Within HSE06 on r²SCAN+rVV10 geometries, a parallel bilayer of GaS in AbbA BccB stacking (at +2% biaxial strain, sites lettered from the bottom, anions in capitals) (remark: not checked against measurements) is found to have an E_VBM − E_vac (top-side vacuum, k at 0.14 of Γ→K) of -6.386 eV, a layer-projected weight of the valence band maximum (VBM) on layer 1 from the bottom of 50 %, a layer-projected weight of the valence band maximum (VBM) on layer 2 from the bottom of 50 %, an E_CBM at M w.r.t. the vacuum above the top surface of -3.691 eV, a layer-projected weight of the conduction band minimum (CBM) on layer 1 from the bottom of 47 % and a layer-projected weight of the conduction band minimum (CBM) on layer 2 from the bottom of 53 %.
The reaction SiH2(g) → SiH2* (addition to dangling bonds; the Si atom bridges the two sites) at two neighbouring top atoms (bare C and bare C) on otherwise H-passivated C(111) diamond surface (0.88 nm² surface cell) was studied in r²SCAN+rVV10, where its change in activation energy on including ZPE, with the adsorbed state as the initial state equals -0.03 eV.
Within r2SCAN meta-GGA, an In atom (bonded to 7 O; 3.93 Å from the defect) at interstitial H (charge -1; as H on metal; nearest metals In at 1.9 Å, In at 1.9 Å, In at 3.1 Å, In at 3.3 Å and Zn at 3.4 Å) in a-In-Zn-O (cation ratio In:Zn = 5:1) (remark: not checked against measurements; a learned potential made the glass; usually not the lowest form at this charge; without the cell's charged background, about 0.2 eV higher per unit of positive charge; with the core hole its sign may differ) is found to have an initial-state In 1s core-level binding energy shift relative to the In average in the defect-free film of 0.19 eV and an initial-state contribution to the In 1s binding energy shift, referenced to the same atom with no defect present of -0.05 eV.
the gas-phase formation of ReHF5 and Al(CH3)2F from ReF6 and AlH(CH3)2 via ligand exchange was studied in ωB97X-D3(BJ), where its R_Re–F (reacting bond in reactant 1) equals 1.82 angstrom, its Mayer bond index for the Re-F bond that reacts in the first reactant equals 1.07, its q_Hirshfeld(Re) in the first reactant equals 0.92 e, its d(Al–H) of the reacting bond in the second reactant equals 1.59 angstrom, its Al-H Mayer BO (reacting bond, reactant 2) equals 0.94 and its net atomic charge of Al in the second reactant from Hirshfeld analysis equals 0.55 e.
Within r2SCAN meta-GGA, a Ga atom (bonded to 5 O; 2.59 Å from the defect) at two interstitial H from a split H2 (charge 0; as one H on metal and a hydroxyl; the metals nearest to either H are Zn at 1.6 Å, Ga at 2.4 Å, Zn at 2.5 Å, Ga at 2.6 Å and Zn at 2.7 Å) in InGaZnO4 (amorphous, low density, 5.53 g/cm³) (remark: such values missed their lab check; a learned potential made the glass; the sign means little, as η is near 1) is found to have a ⁷¹Ga C_Q of 15.5 MHz and an asymmetry parameter of the nuclear quadrupole interaction of 0.93.
Within r2SCAN meta-GGA, an O atom (bonded to 3 In; 3.53 Å from the defect) at an O vacancy holding one H (charge -1; as H on metal; the missing O was bonded to 2 In, 1 Ga and 1 Zn; nearest metals In at 1.7 Å, Ga at 1.8 Å, Zn at 2.3 Å, In at 2.5 Å and Zn at 3.8 Å) in amorphous 4:1:1 indium-gallium-zinc oxide (remark: such values missed their lab check; a learned potential made the glass; metals trap two of the electrons, and in HSE06 such forms are almost never as stable as charge +1) is found to have a ¹⁷O quadrupolar coupling constant C_Q of 4.08 MHz and an asymmetry parameter of the nuclear quadrupole interaction of 0.34.
Within HSE06 hybrid DFT, a complex of calcium on the aluminum site and nitrogen on the oxygen site in corundum (Al2O3) (charge -1, spin 1/2, about C1 symmetry, nucleus: Ca with 5 O at 2.07 to 2.29 Å and 1 N at 2.31 Å, part of the defect, 2.31 Å from the atom with the most spin) (remark: the isotropic part lacks core polarization) is found to have a smallest-magnitude principal value of the ⁴³Ca hyperfine tensor of -12.3 MHz, a middle principal ⁴³Ca hyperfine interaction constant by absolute value of -12.3 MHz and a largest principal ⁴³Ca hyperfine interaction constant by absolute value of -25.6 MHz.
Within r2SCAN meta-GGA, migration of the nitrogen interstitial in WSi2 (I4/mmm) (N in 3-fold Si coordination at the rate-determining saddle point for three-dimensional diffusion) is found to have a Bader charge on N of -2.08 e and a N Bader volume of 10.5 Å3.
(Ca, W)-codoped t-HfO2 (P42/nmc) with dopants on 3.12% and 3.12% of cation sites, respectively (no applied stress, one SQS realization with cell contents Hf30CaWO64) was studied in r²SCAN+rVV10, where its cell volume normalised by the number of cation sites equals 33.17 Å3.
Within r²SCAN+rVV10, the band of the bend of OH bonded to Si (mixed with the Si-O stretch of O bonded to Hf and Si; Si-O stretch of OH bonded to Si; the higher in wavenumber of 2 such; one mode per cell) at the reacting site after the step O-H* + (O)2Hf(C5H5)(NMe2)* → (O)3Hf(C5H5)* + HNMe2 (earlier: HfCp(NMe2)3 binds at O-H and loses NMe2 as HNMe2, then the grafted group loses NMe2 as HNMe2 to another O-H) on amorphous SiO2 surface carrying 4.1 × 10¹⁴ OH/cm² (cell area 1.5 nm²) (remark: not checked against measurements; one small patch, and a learned potential made the glass; the product may have lower forms) is found to have an infrared intensity per cell for polarization perpendicular to the surface of 120 km/mol.
A Si atom (in C3H9Si; bonded to 3 C, and to O of the surface) of reacted SiMe3Cl (split into C3H9Si (on O) and Cl (on Zn)) on bare wurtzite ZnO(10-10) (coverage 0.75 per nm²) was studied in r²SCAN ΔSCF on r²SCAN+rVV10 geometries (remark: its lab check passed, but had no case like this; other products may be lower), where its E_B(Si 2p3/2) (adsorbate-free surface E_vac = 0, calibrated to one experimental line) equals 106.12 eV.
The nearest metal to an H on metal at an O vacancy holding one H (charge +1) in In2O3 (amorphous) was studied in LAK on r²SCAN geometries (remark: such values missed their lab check, which had only other elements; a learned potential made the glass; some sites include a lasting rearrangement of the glass), where its mean magnitude of the ¹¹⁵In quadrupolar coupling constant C_Q over 21 sites where that atom is In equals 193 MHz, its lowest absolute value of C_Q(¹¹⁵In) across 21 sites occupied by indium equals 58 MHz, its magnitude of the ¹¹⁵In NQCC C_Q, highest of 21 In-occupied sites equals 327 MHz, its ¹¹⁵In NQCC (C_Q) magnitude scatter (1σ, N = 21 In sites) equals 77 MHz, its size of the quadrupole coupling C_Q of ¹¹⁵In, mean over the 8 sites where it's bonded to 4 O and 1 H equals 202 MHz and its size of the quadrupole coupling C_Q of ¹¹⁵In, mean over the 13 sites where it's bonded to 5 O and 1 H equals 188 MHz.
Within r²SCAN with HSE06 band edges, a carbon interstitial in MgZnO2 (Pmc21) (chemically ordered alloy) (remark: a lower state may be missing; a charge may not be stable) is found to have a zero-phonon line for hole capture in charge state +1 of 2.34 eV, a lattice relaxation energy for hole capture by the +1 charge state of 1.43 eV, a mean phonon energy ħω for hole capture at q = +1 of 71 meV, a classical energy barrier for hole capture by multiphonon emission at charge +1 of 0.15 eV and a luminescence band width at 300 K for capture of a hole by the defect with charge +1 of 0.80 eV.
The reaction Si-CH3 + H2S → Si-SH + CH4 of one molecule with one Si-CH3 bond in porous OSG (SiCOH) network of composition Si27C18O45H54 with three Si atoms for every two methyl groups (at one 1.84 Å bond picked as typical, with the attacked Si bonded to O at 1.62, O at 1.62, O at 1.64 and C at 1.84 Å, and the leaving C to H at 1.09, H at 1.09, H at 1.09 and Si at 1.84 Å at angles of 111°, 111° and 111° to the bond) was studied in PBE0-D3(BJ) on r²SCAN+rVV10 geometries (remark: the same calculation in r2SCAN+rVV10 missed its lab check on reaction energies; the glass is a bond-switching model), where its reaction energy ΔE (from the isolated molecule and bare glass, byproduct released as gas, negative if favorable) equals -0.62 eV.
Calcium diffusing by the vacancy mechanism in TiSi2 (Fddd) (occupying the Si lattice site, associated with a missing Si atom, lattice constants in the order c > b > a) was studied in r2SCAN meta-GGA (remark: this method missed its lab check), where its activation energy for diffusion with a frozen-in vacancy concentration equals 0.32 eV.
Randomly placed W atoms on Rh sites in RhAl (Pm-3m) (2.8 per 100 lattice sites, or 6% of the Rh sites) was studied in LDA on PBEsol geometries, where its electronic density of states at the Fermi energy, N(E_F) equals 0.23 states/(eV atom).